According to r²SCAN on HSE06 geometries, the O–Si complex (O$_{C}$–Si$_{C}$) in 4H-silicon carbide (4H polytype, charge +1, spin 1/2, on the hexagonal site of C and the quasi-cubic site of C, about Cs symmetry, nucleus: C with 4 Si at 1.87 to 1.88 Å, 1.87 Å from the atom with the most spin) (remark: this charge is never the stable one) has a Voronoi spin population of the atom of 0.039 electrons.
According to PBEsol on HSE06 geometries, a Zr dopant on an Al site (Zr$_{Al}$) in w-aluminum nitride (charge 0, spin 1/2, about Cs symmetry, nucleus: Zr with 5 N at 2.06 to 2.74 Å, part of the defect and with the most spin) has a Voronoi spin population of the atom of 0.528 electrons.